Simulation summary

Compound; Symmetry; Method; Result
C10H5FO3; P-1; r2SCAN+rVV10; "hole mass (at 18° from the normal to the ac plane) 6.4 m_e; hole mass (at 29° from [10−1]) 12 m_e; hole mass (at 8° from [101]) 24 m_e"
C2H14CuF8N2O4V2; P-1; r2SCAN+U+rVV10; hole mass (at 4° from a) 5.0 m_e
CsCuO2Rb4Se; P4/mmm; r2SCAN+rVV10; "hole mass (in the ab plane) 2.7 m_e; hole mass (along c) 28 m_e"
Ca3Ga3O14Si2Ta; P321; r²SCAN; "hole mass (in the ab plane) 16 m_e; hole mass (along c) 4.2 m_e"